Calculated properties

| formula | space group | method | remark | result |
|---|---|---|---|---|
| Fm-3m Al(111) on I4/mmm KAgO(101) | - | r²SCAN+rVV10 | - | minimum distance across the interface d_min 1.71 angstrom; potential step due to the interface dipole 2.40 eV |
| fcc Pt(100) on a β-In2S3(001) substrate | - | r²SCAN+rVV10 | this method failed a lab check: work of separation | work of interfacial separation 1.80 J m-2 |
| α-Ge3N4(10-10) covered by cation-ordered rock-salt Li3NbO4(110) | - | r²SCAN+rVV10 with HSE06 band edges | - | valence-band offset (Li3NbO4 minus Ge3N4) -1.84 eV; conduction-band offset (Li3NbO4 minus Ge3N4) -0.184 eV |
| tetragonal CdSnAs2(100) on a tetragonal Ba2SnO4(001) substrate | - | r²SCAN+rVV10 | - | work of interfacial separation 0.216 J m-2; minimum distance across the interface d_min 1.90 angstrom; potential step due to the interface dipole 3.18 eV |
| trigonal La2O3(0001) on a rhombohedral SrCN2(11-20) substrate | - | r²SCAN+rVV10 | - | work of interfacial separation 0.751 J m-2; minimum distance across the interface d_min 2.41 angstrom; potential step due to the interface dipole 1.42 eV |
| cubic GaN(110) covered by cubic GeTe(100) | - | r²SCAN+rVV10 with HSE06 band edges | - | valence-band offset (GeTe minus GaN) 2.18 eV; conduction-band offset (GeTe minus GaN) -0.543 eV |
| hexagonal Re(10-11) on a cubic GaP(110) substrate | - | r²SCAN+rVV10 | - | minimum distance across the interface d_min 2.27 angstrom; potential step due to the interface dipole 0.500 eV |
| bcc Ta(100) on an α-Bi2Ti4O11(100) substrate | - | r²SCAN+rVV10 | this method failed a lab check: work of separation | work of interfacial separation 2.90 J m-2 |
| orthorhombic Bi2GeO5(100) covered by orthorhombic MgGeN2(010) | - | r²SCAN+rVV10 with HSE06 band edges | - | valence-band offset (MgGeN2 minus Bi2GeO5) 0.610 eV; conduction-band offset (MgGeN2 minus Bi2GeO5) 1.24 eV |
| δ-NbN(100) contact on tetragonal SrHCl(001) | - | r²SCAN+rVV10 with HSE06 band edges | this method failed a lab check: a barrier's change between two metals on one substrate | electron injection barrier 1.24 eV; hole injection barrier 3.80 eV |
| BaCaGeS4 | P21/m | HSE06 | - | calculated band-gap energy 3.44 eV |
| bcc Li(100) on a cubic TmMg(100) substrate | - | r²SCAN+rVV10 | - | work of interfacial separation 1.30 J m-2; minimum distance across the interface d_min 3.06 angstrom; contact potential -0.121 eV |
| fcc Ag(100) on a tetragonal AgAlS2(101) substrate | - | r²SCAN+rVV10 | - | minimum distance across the interface d_min 2.59 angstrom; potential step due to the interface dipole -0.664 eV |
| body-centered tetragonal In(001) on a tetragonal Ba2Nb5O9(001) substrate | - | r²SCAN+rVV10 | - | work of interfacial separation 0.909 J m-2; minimum distance across the interface d_min 3.47 angstrom; contact potential 2.08 eV |
| Fm-3m YSb(100) on Pnma PtSi(011) | - | r²SCAN+rVV10 | - | work of interfacial separation 1.39 J m-2; minimum distance across the interface d_min 2.53 angstrom; contact potential -0.948 eV |
| La2GeAs(111) | Cmcm, no. 63 | r2SCAN | - | surface energy σ 0.70 J m-2 |
| Ni(111) on Ta2O5(110) (B-type pentoxide structure) | - | r²SCAN+rVV10 | - | interfacial spacing d 1.80 angstrom |
| hexagonal CdSe(10-10) on a cubic PbS(100) substrate, fit 2 | - | r²SCAN+rVV10 | - | work of interfacial separation 0.393 J m-2; minimum distance across the interface d_min 2.63 angstrom; potential step due to the interface dipole 1.02 eV |
| cubic LiCl(100) covered by hexagonal ZnO(10-10) | - | r²SCAN+rVV10 with HSE06 band edges | - | valence-band offset (ZnO minus LiCl) 1.05 eV; conduction-band offset (ZnO minus LiCl) -4.33 eV |
| AlAs0.4375Sb0.5625/InP heterostructure, (110) orientation, at the in-plane lattice constant of InP | - | HSE06 + spin-orbit coupling | - | conduction-band offset (InP minus AlAs0.4375Sb0.5625) -0.533 eV; valence-band offset (AlAs0.4375Sb0.5625 minus InP) 0.518 eV; calculated band gap E_g of AlAs0.4375Sb0.5625 1.40 eV; calculated band gap E_g of InP 1.38 eV |
| fcc Al(111) on a hexagonal Ti2AlC(0001) substrate, fit 2 | - | r²SCAN+rVV10 | - | work of interfacial separation 3.70 J m-2; minimum distance across the interface d_min 2.65 angstrom; contact potential -0.778 eV |
| bilayer with MoTeSe on top of Mo0.25W0.75Se2 | - | r²SCAN+rVV10 | - | adhesion energy 17.5 meV/Å²; vdW gap width 3.52 angstrom; interface dipole barrier 0.0605 eV |
| P63/mmc BaNiO3(11-20) on Fm-3m CsF(100) | - | r²SCAN+rVV10 with HSE06 band edges | - | valence-band offset (BaNiO3 minus CsF) 1.65 eV; conduction-band offset (BaNiO3 minus CsF) -2.50 eV |
| Pnna SnWO4(110) on Pnma Ca2Sn(101) | - | r²SCAN+rVV10 with HSE06 band edges | - | valence-band offset (SnWO4 minus Ca2Sn) -1.97 eV; conduction-band offset (SnWO4 minus Ca2Sn) -0.568 eV |
| cubic HoTe(100) on a rock-salt NdSb(100) substrate | - | r²SCAN+rVV10 | - | work of interfacial separation 0.517 J m-2; minimum distance across the interface d_min 3.40 angstrom; contact potential -0.601 eV |
| fcc Pt(100) on a hexagonal BeO(10-10) substrate, fit 4 | - | r²SCAN+rVV10 | - | minimum distance across the interface d_min 2.14 angstrom; potential step due to the interface dipole 1.18 eV |
| ML WS2/W(100) interface | - | r²SCAN+rVV10 | - | unrelaxed work of separation W_sep 1.93 J m-2; height of the monolayer above the substrate surface 2.30 angstrom; WF of the contact 4.21 eV; ΔE_vac on adding the sheet 0.334 eV |
| fcc Au(100) on a cubic NbRuSb(100) substrate, fit 3 | - | r²SCAN+rVV10 | - | minimum distance across the interface d_min 2.62 angstrom; potential step due to the interface dipole 1.31 eV |
| orthorhombic CaBr2(110) on an orthorhombic GeF2(011) substrate | - | r²SCAN+rVV10 | - | work of interfacial separation 0.387 J m-2; minimum distance across the interface d_min 2.22 angstrom; potential step due to the interface dipole 0.499 eV |
| tetragonal TlAlF4(001) on a rhombohedral Al2O3(11-23) substrate | - | r²SCAN+rVV10 | - | work of interfacial separation 0.781 J m-2; minimum distance across the interface d_min 1.69 angstrom; potential step due to the interface dipole -2.12 eV |
| I41/amd NbBO4(100) on I-42d ZnGeP2(101) | - | r²SCAN+rVV10 | - | work of interfacial separation 0.778 J m-2; minimum distance across the interface d_min 2.02 angstrom; potential step due to the interface dipole -0.174 eV |
| R-3m GaGeTe(0001) on P-3m1 CaMg2N2(0001) | - | r²SCAN+rVV10 with HSE06 band edges | - | valence-band offset (GaGeTe minus CaMg2N2) -0.235 eV; conduction-band offset (GaGeTe minus CaMg2N2) -2.74 eV |